| formula | symmetry | functional | result |
|---|---|---|---|
| DyOsB$_{2}$ | Pnma | DFT (r2SCAN) | electron phonon coupling lambda 0.61; three lowest branches share of lambda 10 %; superconducting temperature without 4f moments 3.8 K; superconducting temperature anisotropic without 4f moments 4.0 K; superconducting temperature by McMillan's formula without 4f moments 4.6 K; superconducting temperature by Allen and Dynes formula without 4f moments 4.7 K |
| CoPt | Pmma | DFT-PBEsol | electron phonon coupling lambda (carriers by spin, minority) 0.44; transport electron phonon coupling (carriers by spin, minority) 0.52 |